Calculated properties

## K4CdAs2 (R-3m)
hybrid DFT (HSE06) results
calculated electronic band gap: 1.24 eV

## TeSe2 (P-3m1)
HSE06 with spin-orbit coupling results
calculated electronic band gap: 0.14 eV

## elpasolite Cs2KBiF6
hybrid DFT (HSE06) results
calculated electronic band gap: 6.32 eV

## K2BaAs2 (P42/mnm)
hybrid DFT (HSE06) results
calculated electronic band gap: 0.73 eV